Li2AlBS4 in I-4, point defect Ge_B, 1 in 8 / PBEsol / substitution energy: 1.47 eV
scandium oxybromide (ScOBr) in Pmmn, two-dimensional crystal, 1 layer / r2SCAN+D3(BJ)-ATM / calculated band gap: 3.75 eV
Pb2Zr3O8 in C2/m / LC-ωPBE / shear modulus (Hill average): 30.54 GPa / Young's modulus (Hill average): 76.43 GPa / highest zone-centre vibration of the computed cell: 667.2 cm⁻¹ / Poisson's ratio (Hill average): 0.251 / longitudinal speed of sound in a polycrystal: 3.807 km/s / transverse speed of sound in a polycrystal: 2.194 km/s
NaAlSi in P4/nmm, Zn substituting for Si, 1 in 8 / LAK (remark: doubtful: it includes the strain energy of another functional's geometry) / substitution energy: 1.04 eV
Ca2Zn2SiGe in P-6m2, (11-20)-oriented surface, 4.2 Å film / LDA (remark: doubtful: the gap is so narrow that the bands may be crossed or inverted) / calculated band gap: 0.05 eV
MgHf3N in Cmcm, point defect As_N, 16.7% As / PBEsol / density of states within about 0.4 eV of the Fermi level: 0.574 states/eV per atom
KNa2SbCl6 in R3, point defect V_Cl⁰ (4-fold site), 30-atom cell / HSE06 / calculated gap between filled and empty levels: 1.859 eV / net spin moment of the cell: 1 μB / largest spin moment on one atom: 0.392 μB
Nb2VAu2 in I4/mmm, neutral vanadium antisite on the Au site, 25-atom cell / PBEsol / density of states within about 0.4 eV of the Fermi level: 0.861 states/eV per atom
BaMo3Se3 in P6_3/m, (10-10)-oriented surface, 7.7 Å film / optB86b-vdW / density of states within about 0.2 eV of the Fermi level: 0.404 states/eV per atom
silicon ditelluride (SiTe2), two-dimensional crystal / HSE06 / ionization potential: 5.65 eV
Te2As2S in P-1 / HSE06+D3(BJ) (remark: doubtful: it includes the strain energy of another functional's geometry) / energy of formation: -0.01 eV per atom
Cr4AgZnSe8 in I-4m2, point defect Bi_Se (next to 1 Ag and 3 Cr), 1 in 16 / r2SCAN / density of states within about 0.4 eV of the Fermi level: 0.247 states/eV per atom / spin polarisation near the Fermi level: 35.92 % / net spin moment of the cell: 24.22 μB / largest spin moment on one atom: 3.114 μB
Mg2SeTe in R-3m / LDA / volume: 22.7 Å³ per atom
V2AlC MAX phase in P63/mmc, Bi substituting for V, 1 in 16 / r2SCAN / density of states within about 0.4 eV of the Fermi level: 0.578 states/eV per atom
Au2GaSb in I-42d / PBEsol / density of states within about 0.2 eV of the Fermi level: 0.398 states/eV per atom
Ga4Al2N5P in R3, neutral N vacancy (site 1 of 3), 24-atom cell / vdW-DF2 / net spin moment of the cell: 0.998 μB / largest spin moment on one atom: 0.070 μB
Mg3S2Se in Immm, (100) surface, 5.6 Å film / GW (G0W0 from PBEsol) / calculated band gap: 2.12 eV
silver tetraiodomercurate(II) (Ag2HgI4) in I-42m, (101)-oriented surface, 11.3 Å film / GAM (remark: doubtful: it includes the strain energy of another functional's geometry) / surface energy: 0.09 J/m²
Hf2CrIn in P4/mmm / r2SCAN / lowest optical phonon at the zone centre (negative if imaginary): 80.95 cm⁻¹
Sc5SbSe4 in Immm / HSE06 / calculated band gap: 0.00 eV
ScBiO3 in P2_1/c / HISS / calculated band gap: 4.46 eV
BaAu4As2, (100)-oriented film, about 12 Å thick (on the ordered crystal's own axes), with Cu for the outermost Au / PBEsol / density of states within about 0.2 eV of the Fermi level: 0.386 states/eV per atom
ScHfPd6 in P6_3/mmc, point defect Y_Sc, 1 in 4 / PET-OMat-S (machine-learned potential) / substitution energy: 0.05 eV
Sc2ZrCoCu2Al3 in Amm2, point defect Cu_Sc⁰, 36-atom cell, from the pure elements / PET-MAD-S 1.6 (machine-learned potential) / defect formation energy: 2.31 eV